Calculated properties

Calculations on Al₆Fe [Cmcm] (DFT-r2SCAN optimised structure, b0 < a0 < c0) with LAK yield a ballistic conductance per area (across the (111) plane) of 0.341 ×10¹⁵ S/m².

Calculations on MoYC₂ [Pnma] (DFT-r2SCAN optimised structure, b0 < a0 < c0) with LAK yield a ballistic conductance per area (across the (111) plane) of 0.385 ×10¹⁵ S/m².